Computed values

At the r2SCAN level, the (001) face of Co₂Pt₂Ni₅ intermetallic (C2/m) (slab thickness = 10.8 Å) shows a N(E) within ~0.2 eV of E_F of 0.953 states/eV per atom, a spin polarization ratio near the Fermi energy of -69.03 % and a largest local spin magnetic moment μ_spin of 2.229 μB.
At the HSE06 level, a neutral Si-on-Rh antisite (next to 6 Rh, 2 Si and 4 Ti) in Ti2Rh5Si (Pbam) (32-atom cell, from the pure elements) (remark: doubtful: it includes the strain energy of another functional's geometry) shows a formation energy of 1.1 eV.
At the mBEEF level, O₁₂Se₄TeTi (P1̄) (remark: doubtful) shows a harmonic mean of the directional hole effective masses of 1.463 m0.
At the HSE06 level, the (100) surface of Mg2InBi (Pmmn) (10.5 Å film) shows a theoretical band-gap energy of 0.0 eV.
According to r²SCAN+D3(BJ), the (10-11) surface of Cu7Al6 (R-3m) (8.3 Å film) has a γ_surf of 1.7 J/m².
According to r2SCAN, Zn_Pd (next to 2 Cu, 2 In and 8 Pd) in Pd₆CuIn intermetallic (P4/mmm) (1-in-24 replacement) has a N(E) within ~0.4 eV of E_F of 0.736 states/eV per atom.
At the r2SCAN level, Bi_Mo in MoS₂Te₂W (R3m) (1-in-4 replacement) (remark: doubtful: it includes the strain energy of another functional's geometry) shows an energy of substitution of 4.4 eV.
According to r²SCAN+SOC, RuPt₄Cu₂Al intermetallic (P4/mmm) has a N(E) within ~0.4 eV of E_F of 0.855 states/eV per atom.
At the r2SCAN level, neutral Ca_Bi in Ca₂GaBi₄ intermetallic (I4/mmm) (supercell size: 28 atoms) shows a N(E) within ~0.4 eV of E_F of 0.370 states/eV per atom.
At the PBEsol level, neutral Va_Cu in cesium copper carbide CsCuC₂ (P4₂/mmc) (relative to the pure elements, supercell of 32 atoms) shows a formation energy of 3.4 eV.
At the PET-OMat-S (machine-learned potential) level, Zr_Nb (14-fold site) in Nb₄W₂Mo₃ intermetallic (P3̄m1) (1-in-16 replacement) shows an energy of substitution of 0.4 eV.
According to PET-OMat-S+D3(BJ) (machine-learned potential), the (101̄0) face of strontium thorium chloride SrThCl₆ (R3̄) (slab thickness = 9.8 Å) has a γ_surf of 0.4 J/m².
According to HSE06, the rhodium silver fluoride RhAg₂F₈ (C2/m) has a magnetic moment of 0.3 μB/atom.
At the HSE06 level, the (0001) face of cobalt zinc germanide Co₃Zn₂Ge₂ (R3̄m) (slab thickness = 12.9 Å) shows a N(E) within ~0.2 eV of E_F of 0.341 states/eV per atom.
According to vdW-DF-cx, neutral Hf_Pd in hafnium zirconium palladium silicide Hf₂ZrPd₄Si₄ (C2/m) (relative to the pure elements, supercell of 33 atoms) (remark: doubtful: it includes the strain energy of another functional's geometry) has a formation energy of 2.1 eV.
At the HSE06 level, Mg₂PdAu₈ intermetallic (C2/m) shows a theoretical band-gap energy of 0.0 eV.
At the PBEsol level, the (100) face of hafnium chromium nitride HfCrN (P4/nmm) (slab thickness = 7.7 Å) (remark: doubtful) shows a γ_surf of 3.2 J/m².
According to r²SCAN+SOC, Cu_Pt (site 2 of 2) in D024 Pt₃Ti (1-in-24 replacement) has a N(E) within ~0.4 eV of E_F of 0.510 states/eV per atom.
According to TPSS, the (101̄1) face of Ba₂H₂S (P3̄m1) (slab thickness = 10.2 Å) has an ionization energy of 3.2 eV.
At the r²SCAN+D4 level, Cl substituting for I in KHBrI (Pm) (1 in 8) (remark: doubtful: it includes the strain energy of another functional's geometry) shows an energy of substitution of -0.8 eV.
At the r²SCAN0 level, neutral Va_Gd (site 2 of 2) in gadolinium vanadium oxide Gd₂V₂O₇ (P1̄) (supercell size: 44 atoms) (remark: not the ground state; doubtful) shows a theoretical max. energy gap near E_F of 2.659 eV.
At the HSE06 level, neutral Ta_Al (next to 6 Al and 6 Ta) in titanium tantalum aluminum carbide TiTaAlC (P6̄m2) (relative to the pure elements, supercell of 32 atoms) (remark: doubtful: it includes the strain energy of another functional's geometry) shows a formation energy of 1.5 eV.
According to rMS-RPBEl, the (112̄0) face of BaZn₂Al intermetallic (R3m) (slab thickness = 4.3 Å) (remark: doubtful: it includes the strain energy of another functional's geometry) has a γ_surf of 0.6 J/m².
According to PET-MAD-S 1.6 (machine-learned potential), neutral Va_Mo (next to 2 S, 1 Se and 3 Te) in Mo₄S₂Se₃Te₃ (P1) (relative to the pure elements, supercell of 24 atoms) (remark: doubtful: it includes the strain energy of another functional's geometry) has a formation energy of 3.7 eV.